DFT results

HSE06 gives C6H2N2S2 (P-1) a calculated smallest valence-to-conduction band separation at the same k-point of 2.96 eV and a calculated band gap including spin-orbit coupling of 2.90 eV.

r2SCAN predicts that Li₂ThP₂ (P3̄m1) has an in-plane electron effective mass m*ab of 0.67 m_0 and a me*[001] of 1.1 m_0.